Computed values

compound  space group  functional  reflectance (450 nm) [%]  reflectance (550 nm) [%]  reflectance (633 nm) [%]  reflectance (650 nm) [%]
AgAl₄Ga  P2₁/m, monoclinic  DFT (r2SCAN)  83  83  85  85
CaGa₂La  P4/mmm, tetragonal  DFT (r2SCAN)  61  65  64  63
AuCu₂Pd  Fm3̄m, cubic  DFT (r2SCAN)  54  61  65  65
AgAl₄Ge₃La₂  P4̄m2, tetragonal  DFT (r2SCAN)  54  57  63  64
AlCrW₂  Immm, orthorhombic  DFT (r2SCAN)  56  56  56  56
CoIrTi₂Y  I4mm, tetragonal  DFT (r2SCAN)  50  48  50  50
Ca₂GeIr₄Si₃  P4̄m2, tetragonal  DFT (r2SCAN)  49  55  57  57
Ag₃Pd₄Zn₂  C2/m, monoclinic  DFT (r2SCAN)  50  58  59  60
Cu₂GeS₂Se  Imm2, orthorhombic  DFT (r2SCAN)  30  27  31  32
GeNiZn  P4/nmm, tetragonal  DFT (r2SCAN)  43  49  46  47
RbNaPdSb2  Cmcm  r2SCAN+rVV10  42  55  55  54
FeNiRhZn  F4̄3m, cubic  DFT (r2SCAN)  67  60  53  53
CuMoNi₆  P4/mmm, tetragonal  DFT (r2SCAN)  68  69  70  70
Al₂Ga₂LaSc  P3̄m1, trigonal  DFT (r2SCAN)  52  55  55  56
Np3Se4  I-43d  DFT (r2SCAN)  25  26  29  30
Pd₆Pt₂Zr  C2/m, monoclinic  DFT (r2SCAN)  57  61  65  66
B₂Co₅GaZn₂  P4/mbm, tetragonal  DFT (r2SCAN)  42  50  54  53
MoZn₃  Cmmm, orthorhombic  DFT (r2SCAN)  51  50  52  52
Ge₂LaMg₃  C2/m, monoclinic  DFT (r2SCAN)  55  51  50  49
Nb₄TaZn  P4/mmm, tetragonal  DFT (r2SCAN)  54  60  61  62
Sr4GaBi4  P42/nmc  r2SCAN+rVV10  37  36  33  32
Al3Te4  R-3m  r2SCAN+rVV10  39  35  28  28
AuP₂PdSr₂  P6̄m2, hexagonal  DFT (r2SCAN)  39  40  28  26
Ag15In4Sn  P4/mmm  DFT (r2SCAN)  64  83  88  88